Computed values

Calculations on ZnHgS2 (P6_3mc) with GGA-PBEsol yield an atomic volume of 22 Å³ per atom.